compound	space group	method	remark	energy of mixing from P and As in the Cmce structure [meV/atom]
triclinic As$_{5}$P$_{3}$	P1	PET-OMat-S (machine-learned potential)	doubtful: it includes the strain energy of another functional's geometry	38.91
triclinic As$_{3}$P	P$\bar{1}$	vdW-DF2	-	22.50